Simulation summary

- rhombohedral Na2Li2SrP2 in #166, nickel-on-lithium substitution, 1 in 14: HSE06 hybrid DFT (remark: doubtful) calculated largest gap near E_F 1.425 eV